Within r2SCAN+rVV10, the band of the Si-C stretch of CH3 bonded to Si (mixed with the symmetric Si-N stretch of NH bonded to two Si; one mode per cell) at the reacting site after the step N-H* + SiMe3Cl → N-SiMe3* + HCl on β-Si3N4(0001) with 6.0 NH2/nm² and 6.0 NH/nm² (lateral cell size 1.5 nm²) (remark: such values missed their lab check in r2SCAN+rVV10; the product may have lower forms; less sure, as it couples to atoms that were held) is found to have a ν̃_harm of 704 cm-1.
The band of the symmetric C-H stretch of CH3 bonded to Si (2 modes per cell) at the reacting site after the step O-H* + SiMe3(OEt) → O-SiMe2(OEt)* + CH4 on amorphous SiO2 surface carrying 4.1 × 10¹⁴ OH/cm² (lateral cell size 1.5 nm²) was studied in rev-vdW-DF2 (remark: such values missed their lab check in r2SCAN+rVV10; one small patch, and a learned potential made the glass; the product may have lower forms), where its intensity-weighted average harmonic wavenumber equals 2946 cm-1.
Within GGA-PBEsol, the band of the C-H stretch of CH3 bonded to N (the 3rd highest in wavenumber of 4 such; one mode per cell) at the reacting site after the step Hf(NMe2)4 → Hf(NMe2)3* + NMe2* on Ru(0001) with hcp-site O at one-quarter-monolayer coverage in a (2×2) arrangement (lateral cell size 1.0 nm²) (remark: such values missed their lab check in r2SCAN+rVV10; the product may have lower forms) is found to have a ν̃_harm of 2740 cm-1.
The band of the symmetric C-H stretch of CH3 bonded to Ge (one mode per cell) at the reacting site before the step CH3* + H* → CH4(g) (at two bonded surface atoms (Ge-CH3 and Ge-H)) on otherwise H-terminated Si(110) (lateral cell size 1.3 nm²) was studied in GGA-PBEsol, where its ν̃_harm equals 2965 cm-1.